According to DD-r2SCAN, a cadmium-for-hafnium substitution in monoclinic HfO2 (M_tot = 1 μ_B at q = +1, M_tot = 0 μ_B at q = 0) (remark: the same atoms are lower as another defect; the carrier changes its orbital on the way; the host also self-traps holes; from an extrapolated curve; such barriers missed their lab check, and real ones can be far lower) has a classical h⁺ capture barrier (CCD curve crossing, q_initial = 0) of 0.00 eV.